Simulation summary

## RuIn₃ (P4₂/mnm)
HSE results
volume: 22.3 A^3/atom